Crystal	Space group	Case	Method	Lattice strain Δd/d0 of the (110) planes [%]
Hf2AuCuSi4	P-4m2	+1.6% biaxial strain in the (110) plane	DFT-PBEsol	-0.827